First-principles data

Q: What does r2SCAN+rVV10 give for a surface Zr atom (bonded to 6 O, and to F of the adsorbate; 0.8 Å below the adsorbate-free surface's top heavy atom; one of 2 alike) beside reacted hexafluorobutadiene (split into C4F4 (on O and Zr) and 2 × F (on Zr)) on bare monoclinic ZrO2(-111) (coverage 0.75 per nm²) (remark: other products may be lower)?
A: The shortest Zr–O bond length is 2.11 Å, the largest bond length d(Zr–O) is 2.44 Å and the bond length between surface Zr and adsorbate F is 1.94 Å.